| Compound | Symmetry | Functional | Rigidity modulus [GPa] | Young's modulus [GPa] |
|---|---|---|---|---|
| Er$_{3}$Mo$_{2}$B$_{10}$ | No. 191 | GGA-PBE | 196 | 453 |
| TaFeB$_{3}$ | No. 63 | r²SCAN | 213 | 505 |